Computed values

r2SCAN meta-GGA run on AuAlS2 (space group C2/c, no. 15), under biaxial strain of -0.75% in the (001) plane finished: E_strained − E_unstrained = 0.858 meV/atom, mean in-plane stress σ∥ (positive = tensile) = -0.966 GPa
SevenNet-l3i5 (machine-learned potential) run on MgCu2SnSe3Te (space group Cm, no. 8) finished: incompressibility = 53 GPa
vdW-DF2 run on NiAuPb2 (space group P-3m1), -3.6% biaxial strain in the (10-10) plane finished: volume = 25.5 Å³ per atom
HSEsol+SOC run on HfZrSnS6 (space group Cm) finished: calculated band gap Eg = 1.38 eV
r2SCAN meta-GGA run on Sc3Rh2Ag (space group P4/mmm, no. 123) finished: e-ph resistivity at 300 K (I ∥ ab) = 14.49 μΩ cm, phonon-limited resistivity along the c axis at 300 K = 9.967 μΩ cm, electron-phonon mass enhancement parameter λ = 0.237, average distance an electron travels between collisions at 300 K = 11.19 nm
r2SCAN meta-GGA run on CaPtWO6 (space group P312, no. 149) (remark: doubtful) finished: conduction-band effective mass = 3.52 m_e
r2SCAN+D3(BJ)-ATM run on LaPdAu2 (space group R3m, no. 160) finished: volume = 22.0 Å³ per atom
HSE06 hybrid DFT run on BaTaNO2 (space group P4mm, no. 99) (remark: doubtful: two programs disagree under PBEsol) finished: calculated smallest valence-to-conduction band gap at the same k-point = 2.765 eV